Simulation summary

We ran DFT (r2SCAN) on an O–N defect pair (O_C–N_C) in cubic diamond (carbon) (net charge -1 e) (remark: such values missed their lab check) and found that its initial-state ΔEB(C 1s) w.r.t. perfect crystal (avg. of 2 atoms at r = 2.8 Å from defect center, lower-valued of 2 site types at this r) is -1.46 eV, its C 1s BE(defective) − BE(pristine), initial state only, single atom, higher-valued of 2 kinds of site at 2.8 Å from the defect centre is -0.86 eV, its initial-state C 1s BE shift vs. pristine bulk (one atom, 3.1 Å from defect center) is -0.65 eV, its initial-state contribution to the C 1s XPS binding-energy shift from the pristine crystal, averaged over 4 atoms 3.2 Å from the defect centre is -0.77 eV, its initial-state C 1s BE shift vs. pristine bulk (one atom, 3.3 Å from defect center) is -1.38 eV and its initial-state contribution to the C 1s XPS binding-energy shift from the pristine crystal, averaged over 2 atoms 4.3 Å from the defect centre is -1.15 eV.
When a vacancy–F defect pair (V_C–F_C) in 4H-carborundum (4H, q = -1, C site (4 × Si at 1.89 Å)) is calculated with DFT (r2SCAN) (remark: such values missed their lab check), the initial-state contribution to the C 1s XPS binding-energy shift from the pristine crystal, averaged over 2 atoms 2.3 Å from the defect centre is -0.49 eV, the initial-state C 1s BE shift vs. pristine bulk (one atom, 3.1 Å from defect center) is -0.58 eV, the initial-state C 1s BE shift vs. pristine bulk (one atom, 3.6 Å from defect center) is -0.59 eV, the initial-state C 1s ΔBE referenced to the defect-free host (1 atom, distance to defect center 3.9 Å, algebraic minimum over 2 nonequivalent sites at that distance) is -0.41 eV, the C 1s BE(defective) − BE(pristine), initial state only, single atom, higher-valued of 2 kinds of site at 3.9 Å from the defect centre is -0.34 eV and the initial-state C 1s BE shift vs. pristine bulk (one atom, 4.3 Å from defect center) is -0.16 eV.